Sc$_2$Ge$_2$S$_7$ (space group C2/m, #12)
functional: HSE06
calculated band gap: 1.47 eV

ordered Mg$_{0.5}$Zn$_{0.5}$SnAs$_2$ (space group Ama2, #40)
functional: r2SCAN
formation energy: -0.30 eV per atom